Computed values

According to PBEsol, tetragonal MoTa₇ (No. 123) (+2% biaxial strain in (001), no Poisson relaxation) (remark: doubtful) has a ΔE vs. the undeformed cell of 19.39 meV/atom. At the MS-PBEl level, hexagonal Co₇Zr (No. 187) (remark: doubtful: it includes the strain energy of another functional's geometry) shows a heat of formation of 0.04 eV atom⁻¹. According to r2SCAN+D3(BJ), tetragonal GaIn₂STe₂ (No. 99) (at 4 GPa) has an optical reflectivity at a wavelength of 589 nm of 36.86 %, a refractive index n (λ = 589 nm) of 2.899, a k at 589 nm of 1.779, a refractive index n (λ = 193 nm) of 1.324 and a k at 193 nm of 2.311. At the LDA level, rhombohedral B₂BaHfO₆ (No. 148) shows a computed smallest valence-to-conduction band gap at the same k-point of 4.657 eV.